Relaxed structures from a DFT study of As on Ga's site at the As core of the Lomer edge dislocation in GaAs (F-43m)

They can include metastable forms and reference structures, such as a clean host or a free molecule. Learned potentials proposed many of the starting structures, and made any amorphous part.

The defect in the dipole's cell (As281Ga279, charge +2), relaxed in r2SCAN:
560
Lattice="19.9079 -20.1493 -2.0116 19.9108 20.1493 1.9971 0 0 16.0337" pbc="T T T"
Ga 19.949 -18.002 -0.009
As 22.042 -16.564 -0.012
As 18.073 -16.507 -0.011
Ga 24.438 -12.287 -0.012
Ga 20.449 -12.247 -0.011
Ga 16.555 -12.139 -0.011
Ga 12.637 -11.976 -0.008
As 26.52 -10.891 -0.01
As 22.462 -10.811 -0.011
As 10.62 -10.669 -0.006
As 14.644 -10.674 -0.01
As 18.54 -10.749 -0.011
Ga 8.622 -6.672 -0.001
Ga 12.603 -6.675 -0.008
Ga 16.514 -6.561 -0.009
Ga 20.395 -6.463 -0.015
Ga 24.391 -6.463 -0.031
Ga 28.567 -6.447 0.005
Ga 32.613 -6.395 -0.007
As 10.619 -5.362 -0.003
As 6.718 -5.224 0
As 14.513 -5.223 -0.006
As 26.471 -5.06 0.023
As 18.368 -5.029 -0.011
As 22.337 -4.998 -0.029
As 34.711 -4.981 -0.011
As 30.57 -4.871 -0.005
Ga 9.38 -1.242 -0.004
Ga 11.812 -1.244 0
Ga 5.542 -0.823 -0.003
Ga 15.652 -0.816 -0.002
Ga 1.536 -0.742 -0.002
Ga 19.662 -0.726 -0.003
Ga 37.326 -0.698 -0.014
Ga 23.609 -0.614 -0.012
Ga 27.802 -0.642 -0.006
Ga 33.244 -0.619 -0.01
As 19.551 -19.402 1.995
Ga 18.296 -15.092 1.993
Ga 22.26 -15.141 1.993
As 20.332 -13.669 1.993
As 24.349 -13.739 1.992
As 16.479 -13.515 1.994
Ga 18.547 -9.354 1.992
Ga 22.47 -9.358 1.988
Ga 26.513 -9.399 1.992
Ga 10.617 -9.329 1.999
Ga 14.638 -9.331 1.994
As 8.61 -8.013 2.003
As 12.631 -8.015 1.997
As 16.588 -7.929 1.995
As 20.484 -7.889 1.99
As 24.483 -7.916 1.986
As 28.544 -7.91 2.013
Ga 10.6 -4.033 2.001
Ga 6.829 -3.865 2.006
Ga 14.383 -3.861 1.996
Ga 18.166 -3.619 1.993
Ga 22.143 -3.589 1.99
Ga 26.23 -3.495 1.982
Ga 34.838 -3.525 1.992
Ga 30.551 -3.368 1.995
As 8.778 -2.518 1.998
As 12.433 -2.517 2.005
As 5.108 -2.214 2.001
As 16.11 -2.209 1.999
As 20.052 -2.138 1.993
As 24.051 -2.09 1.962
As 36.993 -2.117 1.99
As 28.238 -2.023 1.998
As 32.838 -2.024 1.992
Ga 8.178 1.907 1.999
Ga 13.025 1.907 2.006
Ga 4.051 2.098 2.001
Ga 17.159 2.1 2.006
Ga 21.148 2.188 2.021
Ga 25.127 2.202 1.992
Ga 35.924 2.209 1.989
Ga 28.786 2.673 1.989
Ga 32.256 2.678 1.987
As 10.609 3.102 2.003
As 6.238 3.464 1.999
As 14.977 3.458 2.008
As 19.065 3.607 2.014
As 23.064 3.64 2.004
As 26.767 3.933 1.993
As 34.279 3.933 1.988
As 30.52 4.272 1.988
Ga 8.608 7.71 2.001
Ga 12.639 7.707 2.004
Ga 16.703 7.863 2.005
Ga 20.697 7.894 2.003
Ga 24.593 8.008 1.998
Ga 28.512 8.173 1.993
As 10.629 9.227 2.005
As 14.63 9.26 2.003
As 18.686 9.329 2.003
As 22.607 9.393 2.001
As 26.507 9.475 1.997
Ga 24.633 13.583 1.999
Ga 16.775 13.672 2.001
Ga 20.77 13.668 1.999
As 18.826 15.12 1.998
As 22.78 15.11 1.997
Ga 19.949 -18.002 3.998
As 22.043 -16.564 3.997
As 18.074 -16.507 3.998
Ga 24.437 -12.284 3.996
Ga 20.45 -12.243 3.995
Ga 16.554 -12.138 3.997
Ga 12.635 -11.979 4.001
As 26.515 -10.885 3.998
As 22.463 -10.804 3.994
As 10.62 -10.671 4.003
As 14.642 -10.676 3.998
As 18.539 -10.747 3.997
Ga 8.622 -6.672 4.008
Ga 12.602 -6.673 3.999
Ga 16.511 -6.559 3.998
Ga 20.382 -6.471 3.997
Ga 24.386 -6.462 3.996
Ga 28.479 -6.381 3.995
Ga 32.59 -6.384 3.997
As 10.617 -5.364 4.005
As 6.717 -5.225 4.008
As 14.511 -5.221 4.001
As 18.366 -5.03 3.999
As 22.327 -5.019 3.996
As 26.364 -4.97 3.984
As 34.697 -4.979 3.997
As 30.534 -4.859 3.999
Ga 9.387 -1.241 4.003
Ga 11.82 -1.243 4.007
Ga 5.542 -0.824 4.005
Ga 15.675 -0.82 4.003
Ga 1.534 -0.743 4.006
Ga 19.698 -0.738 4
Ga 23.735 -0.7 3.991
Ga 37.322 -0.698 3.994
Ga 27.821 -0.618 4.002
Ga 33.235 -0.62 3.997
As 7.739 0.524 4.002
As 13.479 0.52 4.01
As 3.67 0.695 4.005
As 17.557 0.694 4.005
As 21.587 0.756 3.999
As 25.626 0.82 4
As 35.43 0.821 3.993
As 29.284 1.345 3.997
As 31.771 1.345 3.995
Ga 10.614 4.63 4.007
Ga 6.404 4.907 4.004
Ga 14.821 4.903 4.011
Ga 18.865 5.018 4.017
Ga 22.85 5.054 4.005
Ga 26.68 5.306 3.998
Ga 34.375 5.307 3.992
Ga 30.527 5.574 3.992
As 8.582 6.208 4.006
As 12.649 6.205 4.009
As 16.781 6.412 4.013
As 20.811 6.473 4.009
As 24.668 6.634 4.003
As 28.519 6.839 3.997
As 32.536 6.838 3.992
Ga 10.641 10.72 4.017
Ga 14.647 10.749 4.007
Ga 18.686 10.775 4.007
Ga 22.604 10.785 4.005
Ga 26.509 10.819 4.002
As 16.681 12.214 4.005
As 20.667 12.245 4.004
As 24.558 12.216 4.003
As 12.642 12.263 4.009
Ga 22.971 16.521 4.001
Ga 19.01 16.551 4.002
As 21.088 18.002 4
As 19.551 -19.402 6.002
Ga 18.297 -15.09 6.001
Ga 22.26 -15.14 6
As 20.333 -13.666 6.001
As 24.348 -13.738 6
As 16.479 -13.514 6.003
Ga 18.543 -9.355 6.002
Ga 22.465 -9.362 6.001
Ga 26.506 -9.393 6.001
Ga 10.617 -9.329 6.007
Ga 14.637 -9.33 6.001
As 8.608 -8.013 6.012
As 12.631 -8.014 6.004
As 16.587 -7.927 6.003
As 20.481 -7.893 6.003
As 24.473 -7.922 6.002
As 28.517 -7.875 6.001
Ga 10.602 -4.033 6.008
Ga 6.83 -3.864 6.013
Ga 14.385 -3.86 6.003
Ga 18.168 -3.62 6.004
Ga 22.139 -3.592 6.004
Ga 26.226 -3.518 6.002
Ga 34.832 -3.523 6
Ga 30.533 -3.362 6.001
As 8.781 -2.518 6.005
As 12.434 -2.517 6.014
As 5.108 -2.215 6.009
As 16.114 -2.21 6.008
As 20.056 -2.141 6.006
As 24.063 -2.111 6.004
As 36.99 -2.117 5.998
As 28.229 -2.024 6.003
As 32.831 -2.024 6
Ga 8.18 1.906 6.007
Ga 13.034 1.904 6.012
Ga 4.051 2.097 6.009
Ga 17.174 2.095 6.009
Ga 21.192 2.144 6.007
Ga 25.132 2.205 6.005
Ga 35.925 2.209 5.996
Ga 28.794 2.684 6.001
Ga 32.261 2.683 6
As 10.612 3.1 6.01
As 6.238 3.463 6.007
As 14.987 3.453 6.013
As 19.095 3.583 6.011
As 23.071 3.638 6.009
As 26.772 3.936 6.003
As 34.283 3.936 5.998
As 30.528 4.28 6
Ga 8.603 7.714 6.01
Ga 12.637 7.707 6.015
Ga 16.698 7.868 6.012
Ga 20.698 7.896 6.011
Ga 24.595 8.01 6.007
Ga 28.513 8.171 6.002
As 10.626 9.226 6.018
As 14.626 9.263 6.011
As 18.685 9.329 6.011
As 22.608 9.394 6.009
As 26.508 9.475 6.006
Ga 24.631 13.583 6.008
Ga 16.765 13.675 6.008
Ga 20.766 13.669 6.008
As 18.82 15.12 6.006
As 22.777 15.11 6.005
Ga 19.949 -18.002 8.006
As 22.042 -16.563 8.004
As 18.073 -16.507 8.005
Ga 24.437 -12.284 8.004
Ga 20.45 -12.244 8.006
Ga 16.555 -12.138 8.007
Ga 12.636 -11.976 8.01
As 26.516 -10.886 8.004
As 22.463 -10.805 8.007
As 10.62 -10.67 8.011
As 14.643 -10.674 8.007
As 18.54 -10.747 8.008
Ga 8.622 -6.672 8.015
Ga 12.602 -6.673 8.007
Ga 16.51 -6.559 8.006
Ga 20.382 -6.471 8.008
Ga 24.387 -6.463 8.008
Ga 28.479 -6.381 8.008
Ga 32.59 -6.384 8.005
As 10.617 -5.364 8.013
As 6.717 -5.225 8.015
As 14.511 -5.221 8.01
As 18.366 -5.03 8.009
As 22.328 -5.019 8.011
As 26.364 -4.97 8.02
As 34.697 -4.979 8.004
As 30.534 -4.859 8.004
Ga 9.387 -1.241 8.011
Ga 11.82 -1.243 8.015
Ga 5.542 -0.824 8.013
Ga 15.675 -0.82 8.011
Ga 1.534 -0.743 8.014
Ga 19.698 -0.738 8.013
Ga 23.736 -0.701 8.018
Ga 37.322 -0.698 8.001
Ga 27.821 -0.618 8.004
Ga 33.235 -0.62 8.002
As 7.739 0.524 8.01
As 13.479 0.52 8.018
As 3.669 0.695 8.013
As 17.557 0.694 8.015
As 21.588 0.755 8.015
As 25.626 0.82 8.011
As 35.43 0.821 8
As 29.284 1.345 8.005
As 31.771 1.345 8.005
Ga 10.613 4.63 8.012
Ga 6.402 4.908 8.011
Ga 14.823 4.9 8.014
Ga 18.865 5.018 8.004
Ga 22.85 5.054 8.011
Ga 26.68 5.305 8.009
Ga 34.376 5.307 8.003
Ga 30.527 5.574 8.009
As 8.58 6.208 8.012
As 12.652 6.199 8.013
As 16.782 6.411 8.011
As 20.811 6.472 8.013
As 24.668 6.634 8.01
As 28.519 6.839 8.007
As 32.536 6.838 8.004
Ga 10.622 10.743 8.013
Ga 14.641 10.752 8.014
Ga 18.682 10.776 8.014
Ga 22.602 10.786 8.013
Ga 26.508 10.819 8.01
As 16.677 12.215 8.013
As 20.665 12.246 8.012
As 24.557 12.215 8.011
As 12.633 12.27 8.013
Ga 22.971 16.521 8.01
Ga 19.007 16.551 8.01
As 21.087 18.002 8.008
As 19.552 -19.401 10.011
Ga 18.295 -15.093 10.01
Ga 22.26 -15.141 10.009
As 20.332 -13.669 10.008
As 24.349 -13.739 10.007
As 16.478 -13.515 10.011
Ga 18.547 -9.354 10.012
Ga 22.47 -9.358 10.013
Ga 26.513 -9.399 10.01
Ga 10.617 -9.329 10.015
Ga 14.638 -9.33 10.01
As 8.609 -8.013 10.019
As 12.631 -8.014 10.012
As 16.588 -7.928 10.011
As 20.485 -7.889 10.015
As 24.483 -7.916 10.018
As 28.544 -7.911 9.989
Ga 10.601 -4.033 10.015
Ga 6.828 -3.864 10.02
Ga 14.382 -3.861 10.011
Ga 18.166 -3.62 10.014
Ga 22.143 -3.589 10.017
Ga 26.23 -3.496 10.023
Ga 34.838 -3.525 10.008
Ga 30.551 -3.368 10.007
As 8.779 -2.518 10.012
As 12.433 -2.516 10.023
As 5.108 -2.214 10.017
As 16.11 -2.209 10.018
As 20.052 -2.138 10.02
As 24.052 -2.09 10.047
As 36.993 -2.117 10.005
As 28.238 -2.023 10.008
As 32.838 -2.024 10.007
Ga 8.177 1.906 10.014
Ga 13.025 1.906 10.018
Ga 4.05 2.098 10.017
Ga 17.159 2.099 10.014
Ga 21.148 2.188 9.993
Ga 25.127 2.202 10.019
Ga 35.924 2.209 10.003
Ga 28.786 2.673 10.014
Ga 32.256 2.678 10.013
As 10.608 3.102 10.016
As 6.237 3.464 10.014
As 14.978 3.456 10.02
As 19.065 3.606 10.008
As 23.064 3.639 10.013
As 26.766 3.933 10.014
As 34.279 3.933 10.008
As 30.52 4.273 10.013
Ga 8.603 7.714 10.015
Ga 12.638 7.706 10.012
Ga 16.702 7.863 10.016
Ga 20.696 7.893 10.017
Ga 24.593 8.008 10.015
Ga 28.512 8.172 10.011
As 10.626 9.226 10.008
As 14.628 9.26 10.015
As 18.685 9.328 10.018
As 22.606 9.392 10.017
As 26.506 9.474 10.015
Ga 24.631 13.584 10.015
Ga 16.765 13.675 10.016
Ga 20.766 13.668 10.016
As 18.82 15.12 10.014
As 22.777 15.11 10.014
Ga 19.949 -18.002 12.015
As 22.042 -16.564 12.013
As 18.073 -16.508 12.014
Ga 24.438 -12.287 12.013
Ga 20.448 -12.247 12.013
Ga 16.554 -12.138 12.015
Ga 12.636 -11.976 12.018
As 26.52 -10.891 12.012
As 22.462 -10.811 12.012
As 10.62 -10.669 12.02
As 14.643 -10.674 12.015
As 18.54 -10.749 12.015
Ga 8.622 -6.672 12.023
Ga 12.602 -6.675 12.015
Ga 16.513 -6.561 12.014
Ga 20.395 -6.463 12.02
Ga 24.391 -6.463 12.035
Ga 28.569 -6.448 11.998
Ga 32.614 -6.396 12.009
As 10.618 -5.363 12.02
As 6.718 -5.224 12.024
As 14.513 -5.222 12.017
As 26.472 -5.062 11.98
As 18.367 -5.029 12.02
As 22.337 -4.998 12.037
As 34.711 -4.982 12.012
As 30.571 -4.871 12.007
Ga 9.38 -1.242 12.019
Ga 11.811 -1.244 12.022
Ga 5.541 -0.824 12.022
Ga 15.651 -0.817 12.017
Ga 1.535 -0.742 12.022
Ga 19.661 -0.727 12.017
Ga 37.326 -0.698 12.009
Ga 23.607 -0.615 12.021
Ga 27.801 -0.642 12.012
Ga 33.244 -0.619 12.009
As 7.736 0.526 12.018
As 13.465 0.525 12.026
As 3.669 0.696 12.021
As 17.531 0.701 12.021
As 21.507 0.818 11.993
As 25.596 0.805 12.021
As 35.433 0.821 12.008
As 29.271 1.329 12.023
As 31.764 1.335 12.015
Ga 10.613 4.631 12.02
Ga 6.403 4.907 12.019
Ga 14.818 4.903 12.023
Ga 18.863 5.019 12.019
Ga 22.846 5.05 12.019
Ga 26.679 5.306 12.017
Ga 34.375 5.307 12.011
Ga 30.527 5.577 12.014
As 8.581 6.208 12.019
As 12.648 6.205 12.02
As 16.779 6.411 12.022
As 20.809 6.472 12.023
As 24.665 6.632 12.019
As 28.518 6.84 12.016
As 32.536 6.839 12.011
Ga 10.641 10.719 12.009
Ga 14.648 10.747 12.019
Ga 18.685 10.774 12.021
Ga 22.603 10.785 12.021
Ga 26.508 10.819 12.018
As 16.681 12.213 12.02
As 20.667 12.245 12.02
As 24.558 12.216 12.019
As 12.642 12.261 12.017
Ga 22.971 16.521 12.018
Ga 19.01 16.551 12.018
As 21.088 18.002 12.016
As 19.552 -19.401 14.02
Ga 18.295 -15.093 14.018
Ga 22.26 -15.142 14.018
As 20.332 -13.669 14.017
As 24.349 -13.74 14.017
As 16.478 -13.515 14.019
Ga 18.546 -9.356 14.018
Ga 22.464 -9.369 14.018
Ga 26.519 -9.408 14.018
Ga 10.618 -9.328 14.024
Ga 14.639 -9.33 14.018
As 8.61 -8.012 14.028
As 12.633 -8.014 14.021
As 16.59 -7.928 14.02
As 20.485 -7.893 14.019
As 24.482 -7.938 14.018
As 28.549 -7.911 14.018
Ga 10.588 -4.036 14.024
Ga 6.825 -3.865 14.03
Ga 14.359 -3.87 14.021
Ga 18.114 -3.62 14.02
As 26.305 -3.566 14.018
Ga 22.072 -3.527 14.02
Ga 34.862 -3.529 14.017
Ga 30.63 -3.395 14.018
As 8.773 -2.516 14.022
As 12.42 -2.516 14.031
As 5.107 -2.213 14.026
As 16.074 -2.203 14.025
As 19.978 -2.127 14.024
As 28.352 -2.061 14.02
As 37.006 -2.117 14.014
As 32.873 -2.026 14.016
As 23.848 -1.931 14.022
Ga 8.177 1.907 14.023
Ga 13.021 1.908 14.029
Ga 4.05 2.097 14.026
Ga 17.154 2.101 14.026
Ga 21.152 2.183 14.024
Ga 25.127 2.2 14.022
Ga 35.924 2.209 14.013
Ga 28.786 2.68 14.018
Ga 32.256 2.677 14.017
As 10.607 3.103 14.026
As 6.237 3.464 14.023
As 14.974 3.459 14.03
As 19.066 3.603 14.028
As 23.065 3.638 14.025
As 26.764 3.934 14.02
As 34.278 3.933 14.015
As 30.522 4.275 14.017
Ga 8.608 7.71 14.024
Ga 12.638 7.707 14.025
Ga 16.702 7.863 14.027
Ga 20.696 7.893 14.027
Ga 24.592 8.008 14.023
Ga 28.512 8.173 14.019
As 10.629 9.226 14.022
As 14.63 9.26 14.025
As 18.686 9.328 14.027
As 22.607 9.393 14.025
As 26.506 9.475 14.023
Ga 24.633 13.583 14.023
Ga 16.775 13.672 14.024
Ga 20.77 13.667 14.024
As 18.826 15.12 14.023
As 22.779 15.11 14.022
As 7.737 0.526 16.027
As 13.466 0.525 16.036
As 3.67 0.696 16.03
As 17.531 0.702 16.034
As 25.597 0.806 16.024
As 35.433 0.821 16.018
As 29.271 1.329 16.013
As 31.764 1.335 16.018
Ga 10.614 4.63 16.031
Ga 6.404 4.907 16.029
Ga 14.819 4.903 16.034
Ga 18.863 5.019 16.034
Ga 22.846 5.051 16.031
Ga 26.679 5.306 16.024
Ga 34.375 5.307 16.018
Ga 30.527 5.576 16.02
As 8.582 6.207 16.03
As 12.649 6.205 16.032
As 16.78 6.412 16.034
As 20.81 6.472 16.032
As 24.665 6.633 16.028
As 28.518 6.84 16.023
As 32.537 6.839 16.019
Ga 10.646 10.719 16.03
Ga 14.651 10.746 16.03
Ga 18.686 10.773 16.031
Ga 22.604 10.785 16.03
Ga 26.509 10.82 16.027
As 16.683 12.214 16.03
As 20.668 12.245 16.029
As 24.559 12.216 16.028
As 12.646 12.263 16.03
Ga 19.018 16.55 16.027
Ga 22.973 16.521 16.026
As 21.092 18.003 16.024
As 21.508 0.818 16.054
